Computed values

Ag2TaNbO6 (R-3) / DFT-LDA / electron band mass 0.42 m₀